formula & space group & functional & shear modulus [GPa] & Young's modulus [GPa] \\
\hline
Sc2Co2Ru2SnSb & P4mm & r²SCAN & 96 & 241 \\
KFeCrV2O8(OH) & P21/m & r²SCAN & 35 & 89 \\
Nb3VN4 & P63/mmc & r²SCAN & 207 & 508 \\
NiPd2Zn & I4/mmm & r²SCAN & 54 & 146 \\
BaSrPb2Sn2 & P2/m & r²SCAN+rVV10 & 20 & 51 \\
FeTiN & P4/nmm & r²SCAN & 143 & 352 \\
Mg3B2I12 & P-3 & r²SCAN & 5 & 12 \\
VFeSb & F-43m & r²SCAN & 44 & 108 \\
MoMn3C2 & P-3m1 & r²SCAN & 96 & 224 \\
LiTlRhMo2O3(PO4)3 & P21/m & r²SCAN+U & 59 & 151 \\
HfNbMn3Ga & P63mc & r²SCAN & 91 & 208 \\
Ti5CrIn2 & I4/mcm & r²SCAN & 47 & 122 \\